First-principles data

Task: estimate the r2SCAN meta-GGA result for oxygen vacancy with incorporated hydrogen near the interface between amorphous HfO<sub>2</sub> and the amorphous InGa<sub>3</sub>Zn<sub>2</sub>O<sub>8</sub> beneath it (distance from interface 1 into the amorphous HfO<sub>2</sub>: 1.0 Å) (remark: one site in one model; shallow levels aren't counted; the passivant doesn't stay bonded at the defect; includes a wider rearrangement of the stack).
Answer: stable charge state across the a-InGa<sub>3</sub>Zn<sub>2</sub>O<sub>8</sub> band gap 3 e

Q: What does r2SCAN meta-GGA give for oxygen vacancy with incorporated hydrogen near the interface between amorphous Al<sub>2</sub>O<sub>3</sub> and the amorphous InGa<sub>3</sub>Zn<sub>2</sub>O<sub>8</sub> beneath it (distance from interface 1 into the amorphous InGa<sub>3</sub>Zn<sub>2</sub>O<sub>8</sub>: 0.3 Å) (remark: one site in one model; shallow levels aren't counted; the passivant doesn't stay bonded at the defect; includes a wider rearrangement of the stack; its depth differs with its charge)?
A: The stable charge state across the a-InGa<sub>3</sub>Zn<sub>2</sub>O<sub>8</sub> band gap is 3 e.